According to r2SCAN+rVV10, La3Sn2Zn2 (space group Immm) has an energy of formation of -0.7 eV/atom.
At the r2SCAN level, Bi16MoO56Ti15 (space group P-1) (remark: the magnetic order is undecided) shows a net moment of 0.0 μB/atom.
At the B3LYP level, Cu8CdZn15Al8S32 (space group I-4) shows a volume of 20 Å³/atom.
According to HSEsol, Ca15Sb16Sr8Zn (space group Cm) has a theoretical band gap of 1.5 eV.